Computed values

[r²SCAN] amorphous InGaZnO4 (cooled at 270 K/ps), O atom (bonded to 2 Ga and 1 Zn at 1.84 to 1.95 Å), defect-free, quenched sample 1 (remark: such values missed their lab check; a learned potential made the glass): C_Q(¹⁷O) = 4.19 MHz, quadrupolar asymmetry parameter η_Q = 0.77